First-principles data

- GaN(0001) with three F for every four top Ga atoms, reaction Ga* + F* + HBr(g) → GaBr* + HF(g) at a top Ga atom (originally bonded to 3 N and 3 F), 1.40 nm² surface cell: rev-vdW-DF2//r²SCAN+rVV10 (remark: not checked against measurements; the polar slab has an unscreened field) reaction energy of the ligand's uptake -0.70 eV
- polar Pca2_1 Hf0.5Zr0.5O2(001) slab between the (110) faces of two molybdenum electrodes shorted together, 8 cation planes thick, ordered alloy, bcc Mo strained to fit the film, abrupt single-domain model, polarization counted from cubic fluorite, with Mo in place of all the outermost cations and 1 O added for each outermost cation at its top interface, polarized toward the top interface, at the interface that the polarization points away from: r²SCAN+rVV10 (remark: not checked against measurements) areal density of contacts from the film's Zr to the electrode's Mo 13.9 per nm², shortest length of contacts from the film's Zr to the electrode's Mo 2.96 Å, mean length of contacts from the film's Zr to the electrode's Mo 3.43 Å
- freestanding 1T-ZrSe2 monolayer with one In adatom: dielectric-dependent range-separated hybrid r²SCAN most stable charge with Fermi level in mid gap 1 e, highest stable charge 1 e, lowest stable charge 0.00 e
- clean Mo(211) surface after uptake of 2.1 Br atoms/nm², 0.97 nm² surface cell: r²SCAN+rVV10 (remark: from a provisional projection; its electronic state is in doubt; r2SCAN+rVV10's magnetism here may be an artefact) mean Br-Mo ICOHP (added Br bonded to 2 Mo) -2.55 eV, mean Br-Mo bond order ICOBI (added Br bonded to 2 Mo) 0.41
- α-cristobalite SiO2(101) with 4.9 single silanols per nm², reaction In-O-H* + Sn(NMe2)4 → In-O-Sn(NMe2)3* + HNMe2 (next cycle's ligand exchange; following O-H* + InMe3 → O-InMe2* + CH4 and then O-InMe2* + H2O → O-InMe(OH)* + CH4 and then O-InMe(OH)* + H2O → O-In(OH)2* + CH4; the grafted In is bonded to one O and one OH of the surface), 1.63 nm² cell: r²SCAN+rVV10 (remark: the starting surface has a lower form) highest occupied level of the slab (after the step, with any gaseous product gone, relative to vacuum) -5.19 eV, lowest unoccupied level of the slab (after the step, with any gaseous product gone, relative to vacuum) -1.93 eV, change in the cell's outward dipole (after the step, with any gaseous product gone, from the surface before the step) 0.73 e Å
- Cu (copper) (space group Fm-3m), ordered alloy with Se substituting for 1 of 16 Cu atoms, neutral Cu15Se cell with Im-3m symmetry, [110] tension, lateral contraction and shears free to relax: r2SCAN volume change (at 1% tensile strain) 0.2 %, volume change (at 2.5% tensile strain) 0.6 %, volume change (at 5% tensile strain) 1.1 %, volume change (at 6.2% tensile strain) 1.3 %, volume change (at 7.5% tensile strain) 1.4 %, volume change (at 8.2% tensile strain) 1.4 %
- monoclinic hafnia, (Sn_Hf–Lu_Hf) defect complex, defect charge of -1: r2SCAN Bader charge of O (one atom 0.7 Å from the defect's centre) -1.31 e, Bader charge of O (one atom 2.3 Å from the defect's centre) -1.31 e, Bader charge of O (one atom 2.4 Å from the defect's centre) -1.30 e, Bader charge of O (one atom 2.5 Å from the defect's centre) -1.37 e, Bader charge of Hf (one atom 2.8 Å from the defect's centre) 2.65 e, Bader charge of O (mean over 2 atoms 3.0 Å from the defect's centre) -1.33 e
- self-trapped holes (a peroxide at charge +2) in amorphous In-Ga-Zn oxide (In:Ga:Zn = 1:4:1), E_F = E_CBM, with the perfect film as reference: HSE06 (remark: a learned potential made the glass; not checked against measurements, and a related check on crystals missed) standard deviation over sites at the top of the valence band of the formation energy (charge +2) 0.47 eV
- clean Ir(111), band of the C-C stretch of CH bonded to two C and Pt (the 2nd highest in wavenumber of 3 such; one mode per cell) at the reacting site after the step Pt(MeCp)Me3 → C9H15Pt* + H* (Pt(MeCp)Me3 dissociates at a C-H bond of the ring's methyl), cell area 1.0 nm²: PBEsol (remark: not checked against measurements; the product may have lower forms) infrared intensity (per cell, field normal to the surface) 3.1 km/mol
- heavily Mg-doped InAlP2 (P-4m2) with 6.25% substitution on the Al sublattice (6.8×10²⁰ cm⁻³), ordered alloy, periodic dopants in charge state q = 0, undoped lattice parameters from r2SCAN, w/o SOC: TASK on r²SCAN geometries (remark: the same calculation in HSE06 missed its lab check) optical effective mass along c (undoped host with as many holes in rigid bands) 0.723 m_e, optical effective mass perpendicular to c (undoped host with as many holes in rigid bands) 0.613 m_e
- amorphous Ga-Zn oxide (Ga:Zn = 1:2), metal with a share of the trapped electrons at an O vacancy (charge 0): LAK ΔSCF on r²SCAN geometries (remark: not checked against measurements; a learned potential made the glass; some sites include a lasting rearrangement of the glass) core-level Zn 2p binding-energy shift (relative to its element's mean in the defect-free film, mean over 24 sites where that is Zn) 0.00 eV, core-level Zn 2p binding-energy shift (relative to its element's mean in the defect-free film, lowest of 24 sites where that is Zn) -0.48 eV, core-level Zn 2p binding-energy shift (relative to its element's mean in the defect-free film, highest of 24 sites where that is Zn) 0.59 eV, scatter (1σ) of the core-level Zn 2p binding-energy shift (over 24 sites where that is Zn) 0.27 eV, core-level Zn 2p binding-energy shift (relative to its element's mean in the defect-free film, mean over the 4 sites where it's bonded to 2 O) 0.18 eV, core-level Zn 2p binding-energy shift (relative to its element's mean in the defect-free film, mean over the 19 sites where it's bonded to 3 O) -0.06 eV
- α-Al2O3 (space group R-3c), Ni on Al's site, charge 0, spin 1/2, about C1 symmetry, nucleus: Al with 6 O at 1.84 to 1.98 Å, 3.49 Å from the atom with the most spin: r²SCAN on HSE06 geometries (remark: the isotropic part lacks core polarization) isotropic ²⁷Al hyperfine coupling a 3.52 MHz, axial ²⁷Al hyperfine coupling b (A∥ = a + 2b) 0.80 MHz